Computed values

As1 Ca1 Zn1 in C2/m, no. 12 was studied in r2SCAN, where its electron density of states mass equals 0.66 m_e, its effective density of conduction states at 300 K equals 1.4e+19 per cm³, its distance to the next conduction band equals 0.48 eV, its hole mass equals 0.60 m_e, its hole density of states mass equals 1.1 m_e and its effective density of valence states at 300 K equals 2.9e+19 per cm³.
Within r2SCAN, Fr1 I1 O3 in R3m, no. 160 is found to have an electron density of states mass of 1.3 m_e, an effective density of conduction states at 300 K of 3.5e+19 per cm³, a distance to the next conduction band of 0.00 eV, a hole mass of 1.2 m_e, a hole density of states mass of 1.1 m_e and an effective density of valence states at 300 K of 3.1e+19 per cm³.
C$_{8}$H$_{16}$Br$_{4}$S$_{2}$Te in P2$_{1}$/c, no. 14 was studied in r2SCAN+rVV10, where its electron density of states mass equals 8.4 m_e, its effective density of conduction states at 300 K equals 6.1e+20 per cm³, its distance to the next conduction band equals 0.00 eV, its hole mass equals 4.3 m_e, its hole density of states mass equals 6.2 m_e and its effective density of valence states at 300 K equals 3.9e+20 per cm³.
Br3 K1 Li1 Tl1 in P2$_{1}$/m, no. 11 was studied in r2SCAN+rVV10, where its electron density of states mass equals 1.4 m_e, its effective density of conduction states at 300 K equals 4.2e+19 per cm³, its distance to the next conduction band equals 0.57 eV, its hole mass equals 9.0 m_e, its hole density of states mass equals 11 m_e and its effective density of valence states at 300 K equals 9.4e+20 per cm³.
Within r2SCAN, Al1 Eu1 H5 in P2$_{1}$2$_{1}$2$_{1}$, no. 19 is found to have an electron density of states mass of 0.75 m_e, an effective density of conduction states at 300 K of 1.6e+19 per cm³, a distance to the next conduction band of its spin of 0.12 eV, a distance to the conduction bottom of the other spin of 0.57 eV, a hole mass of 4.7 m_e and a hole density of states mass of 7.2 m_e.
Cl6 K1 U1 V1 in P$\bar{3}$1c, no. 163 was studied in r2SCAN+U+rVV10, where its electron density of states mass equals 11 m_e, its effective density of conduction states at 300 K equals 9.7e+20 per cm³, its distance to the next conduction band of its spin equals 0.00 eV, its distance to the conduction bottom of the other spin equals 0.57 eV, its hole density of states mass equals 38 m_e and its effective density of valence states at 300 K equals 5.8e+21 per cm³.
Ba4 Ni1 O6 in R$\bar{3}$c, no. 167 was studied in r2SCAN+U, where its electron density of states mass equals 12 m_e, its effective density of conduction states at 300 K equals 9.9e+20 per cm³, its distance to the next conduction band equals 0.00 eV, its hole mass equals 1.7 m_e, its hole density of states mass equals 2.1 m_e and its effective density of valence states at 300 K equals 7.7e+19 per cm³.
As3 Ba1 Cu1 Si2 in Pnma, no. 62 was studied in r2SCAN, where its electron density of states mass equals 0.32 m_e, its effective density of conduction states at 300 K equals 4.5e+18 per cm³, its distance to the next conduction band equals 0.31 eV, its hole mass equals 0.83 m_e, its hole density of states mass equals 2.7 m_e and its effective density of valence states at 300 K equals 1.1e+20 per cm³.
Ca1 Cs1 O9 P3 in Pnma, no. 62 was studied in r2SCAN, where its electron density of states mass equals 0.56 m_e, its effective density of conduction states at 300 K equals 1e+19 per cm³, its distance to the next conduction band equals 0.72 eV, its hole mass equals 6.5 m_e, its hole density of states mass equals 16 m_e and its effective density of valence states at 300 K equals 1.7e+21 per cm³.
Within r2SCAN+rVV10, Mg2TeSe in P3m1 is found to have an electron density of states mass of 0.23 m_e, an effective density of conduction states at 300 K of 2.7e+18 per cm³, a distance to the next conduction band of 1.67 eV, a hole mass of 1.2 m_e, a hole density of states mass of 2.7 m_e and an effective density of valence states at 300 K of 1.1e+20 per cm³.
Within r2SCAN, Al1 F6 Pd1 in P$\bar{1}$, no. 2 is found to have an electron density of states mass of 36 m_e, an effective density of conduction states at 300 K of 5.4e+21 per cm³, a distance to the next conduction band of its spin of 0.54 eV, a hole mass of 24 m_e, a hole density of states mass of 16 m_e and an effective density of valence states at 300 K of 1.7e+21 per cm³.
Br1 F2 Nd1 in R$\bar{3}$m, no. 166 was studied in r2SCAN+rVV10, where its electron density of states mass equals 1.9 m_e, its effective density of conduction states at 300 K equals 6.5e+19 per cm³, its distance to the next conduction band equals 0.19 eV, its hole mass equals 2.8 m_e, its hole density of states mass equals 5.4 m_e and its effective density of valence states at 300 K equals 3.2e+20 per cm³.
Within r2SCAN+U, Cr3 Mn3 O16 Sn2 in Cm, no. 8 is found to have an electron density of states mass of 7.3 m_e, an effective density of conduction states at 300 K of 4.9e+20 per cm³, a distance to the next conduction band of its spin of 0.00 eV, a distance to the conduction bottom of the other spin of 1.55 eV, a hole mass of 3.0 m_e and a hole density of states mass of 1.9 m_e.
Within r2SCAN+rVV10, C$_{10}$H$_{12}$N$_{2}$O$_{4}$Zn in P2/c, no. 13 is found to have an electron density of states mass of 7.6 m_e, an effective density of conduction states at 300 K of 5.3e+20 per cm³, a distance to the next conduction band of 0.00 eV, a hole mass of 8.1 m_e, a hole density of states mass of 7.4 m_e and an effective density of valence states at 300 K of 5e+20 per cm³.
Within r2SCAN+U, Cs2 F6 Rb1 V1 in R$\bar{3}$m, no. 166 is found to have an electron density of states mass of 16 m_e, an effective density of conduction states at 300 K of 1.6e+21 per cm³, a distance to the next conduction band of its spin of 2.14 eV, a distance to the conduction bottom of the other spin of 1.22 eV, a hole density of states mass of 27 m_e and an effective density of valence states at 300 K of 3.6e+21 per cm³.
F8 Hg1 Li1 Zn2 in Cmmm, no. 65 was studied in r2SCAN, where its electron density of states mass equals 24 m_e, its effective density of conduction states at 300 K equals 2.9e+21 per cm³, its distance to the next conduction band of its spin equals 3.55 eV, its hole mass equals 3.0 m_e, its hole density of states mass equals 12 m_e and its effective density of valence states at 300 K equals 1e+21 per cm³.